DFT results

Compound	Case	Theory	Remark	Initial-state O 1s binding-energy shift (relative to its element's mean in the defect-free film) [eV]	Initial-state O 1s binding-energy shift (relative to the same atom without the defect) [eV]
amorphous InGaZnO4 cooled from the melt at 270 K/ps	O atom (of a hydroxyl; neighbours Zn at 2.00 Å (which has 5 O), Ga at 2.05 Å (6 O), In at 2.25 Å (6 O); H at 0.975 Å; 0.97 Å from the defect) at interstitial H (charge -1; as a hydroxyl; nearest metals Zn at 2.5 Å, Ga at 2.8 Å, In at 2.9 Å, Zn at 3.0 Å and Ga at 3.1 Å)	r2SCAN	not checked against measurements; a learned potential made the glass; metals trap two of the electrons, and in HSE06 such forms are almost never as stable as charge +1; includes a lasting rearrangement of the glass; without the cell's charged background, about 0.2 eV higher per unit of positive charge; with the core hole its sign may differ	0.59	1.22